Simulation summary

Al3AsO6 [R-3, no. 148]; r2SCAN+rVV10; ε_s 7.8
Rb2GeSe3 [C2/m]; r2SCAN+rVV10; formation energy from the elements -1.03 eV atom⁻¹
CrNb3Se6 [P6322, no. 182]; DFT (PBE); net magnetization 0.30 Bohr magnetons per atom
RbWF6 [P42/mcm, no. 132]; DFT (PBE); D_calc 4.03 g/cc; energy relative to competing phases -73 meV per atom; cohesive energy per atom 4.76 eV atom⁻¹